Simulation summary

According to r²SCAN + Landauer transport, the hcp Ru(0001) / ~10 Å melt-quenched Ta2ON / hcp Ru(0001) junction (averaged over 3 small configurations, listed bottom upward, close-packed rows parallel) (remark: this method missed its lab check on sharp joins of pure metals; a learned potential made the glass) has a RA product of 7.19 fΩ m².